{"compound": "SiH3CH3 on the Co/Si-terminated CoSi(100) surface at an initial Si adatom coverage of 13.7 nm⁻²", "system": "slab area 1.17 × 10⁻¹⁴ cm² per cell", "method": "rev-vdW-DF2", "remark": "this method missed its lab check on clean surfaces; it may split as it lands; it binds differently on the clean surface", "shift in adsorption energy vs. the clean surface (positive if weaker) [eV]": 0.88}
{"compound": "a-In-Zn-O (cation ratio In:Zn = 2:1)", "system": "O atom (bonded to 3 In and 1 Zn; 2.72 Å from the defect) at interstitial H (charge -1; as H on metal; nearest metals Zn at 1.9 Å, In at 2.0 Å, Zn at 2.1 Å, Zn at 2.8 Å and In at 3.3 Å)", "method": "r2SCAN", "remark": "such values missed their lab check; a learned potential made the glass; usually not the lowest form at this charge", "electric quadrupole coupling constant C_Q of the O-17 nucleus [MHz]": -2.19, "EFG asymmetry parameter η": 0.73}
{"compound": "H diffusion in Rh (bulk)", "method": "RPBE+D4", "remark": "the same calculation in r2SCAN missed its lab check", "Em of interstitial H [eV]": 0.50}
{"compound": "bilayer of α-In2Se3-type Al2Se3 (fourfold side down) in AbBcA BcCaB stacking", "system": "stacking written from the bottom layer up, anion sites capitalized", "method": "optB86b-vdW", "remark": "not checked against measurements; rough, as the gap is nearly or fully closed; sensitive to the choice of valence shells", "interlayer gap Δz between the interfacial atomic planes [angstrom]": 3.232}
{"compound": "As-site-doped GaAs (F-43m) with 6.9×10²⁰ Sb atoms per cm³ (3.12% of that sublattice)", "system": "neutral dopants in a periodic supercell, undoped r2SCAN lattice parameters, without SOC", "method": "LAK on r2SCAN geometries", "remark": "not checked against measurements", "number of free carriers per dopant atom in the host bands": 0.00}
{"compound": "bixbyite indium oxide", "space_group": "Ia-3, cubic", "system": "Mo_In–O_i, ground-state configuration in each charge state", "method": "HSE06", "remark": "an unsure charge correction; not checked against measurements", "pressure coefficient of the energy separation from the VBM up to the (+3/+1) level [meV/GPa]": -15, "pressure coefficient of the depth of the (+3/+1) charge transition level below the conduction band edge [meV/GPa]": 52}
{"compound": "TiO2 in the amorphous state", "system": "reaction Ti-O + CH3OH → Ti-OCH3 + H-O of one molecule with one Ti-O bond, one bond chosen as representative, 1.97 Å long, coordination 6 O at the attacked Ti and 3 Ti at the leaving O, angles to the bond at that O 102° and 145°", "method": "rev-vdW-DF2 on r2SCAN+rVV10 geometries", "remark": "barely checked against measurements; a learned potential made the glass; other bonds change too; probably about 0.2 eV too low, to judge by coupled cluster on molecules; the search is unsure in glasses with a metal; includes the molecule's move from another atom, where it may react more easily; the attacked bond doesn't fully break", "activation energy Ea from the lowest-energy pre-reaction state at the bond [eV]": 1.78}
{"compound": "zinc-blende GaAs", "space_group": "F-43m", "system": "Mg on Ga's site next to a vacancy of As, charge +1, spin 1/2, about C3v symmetry, nucleus: As with 4 Ga at 2.43 to 2.49 Å, 2.43 Å from the atom with the most spin, mean of 3 alike", "method": "HSE06", "remark": "this charge is never the stable one; not fully relaxed", "quadrupole coupling constant e²qQ/h of ⁷⁵As [MHz]": 38.0, "EFG asymmetry parameter η": 0.16, "Voronoi atomic spin population ρ [electrons]": 0.015, "p-projected spin magnetization within the atom's PAW sphere [electrons]": 0.006, "d-projected spin magnetization within the atom's PAW sphere [electrons]": 0.001}
{"compound": "Si(CH3)2 on the (001) face of Al/Cu-terminated η2-CuAl in the b < c < a setting", "method": "rev-vdW-DF2", "remark": "this method missed its lab check", "formation energy relative to CH4(g), SiH4(g) and H2(g) [eV]": 0.07}
{"compound": "gas-phase reaction Ga(CH3)2F + HF → Ga(CH3)F2 + CH4", "method": "CCSD(T)//ωB97X-D3(BJ)", "remark": "the same calculation in ωB97M-V missed its lab check on activation energies; its basis overbinds saddles with such heavy atoms, so the barrier is probably too low", "enthalpy of activation at 298 K (singlet pathway, from separated reactants) [kJ/mol]": 33.9}
{"compound": "wurtzite aluminum nitride", "space_group": "P6_3mc, hexagonal", "system": "Hf_Al–Sc_Al, charge 0, spin 1/2, about C1 symmetry, nucleus: Sc with 4 N at 2.05 to 2.11 Å, part of the defect and with the most spin", "method": "r2SCAN on HSE06 geometries", "Voronoi atomic spin population ρ [electrons]": 0.301}
{"compound": "Lu7Pd2Te2", "space_group": "Imm2, orthorhombic", "system": "r²SCAN meta-GGA geometry, axes labelled b, c, a from longest to shortest", "method": "r2SCAN + spin-orbit coupling", "G/A (ballistic) across (001) [×10¹⁵ S/m²]": 0.128, "G/A (ballistic) across (100) [×10¹⁵ S/m²]": 0.455, "G/A (ballistic) across (010) [×10¹⁵ S/m²]": 0.102, "G/A (ballistic) across (110) [×10¹⁵ S/m²]": 0.441, "G/A (ballistic) across (101) [×10¹⁵ S/m²]": 0.423, "G/A (ballistic) across (011) [×10¹⁵ S/m²]": 0.125}